WC run on AuAg2S2 (I4/mmm) finished: density of states within about 0.4 eV of the Fermi level = 0.203 states/eV per atom
LDA (VWN) run on CrMoO₄ (R3m), 1 + 1 superlattice finished: density of states within about 0.4 eV of the Fermi level = 0.132 states/eV per atom
PBEsol run on CoPdGe₂ (Pmc2₁), 1 + 1 superlattice finished: density of states within about 0.4 eV of the Fermi level = 0.384 states/eV per atom, highest zone-centre vibration of the computed cell = 291.3 cm⁻¹
r2SCAN+SOC run on Ta₆RhSb (Pm-3), 1 + 1 superlattice finished: density of states within about 0.4 eV of the Fermi level = 0.957 states/eV per atom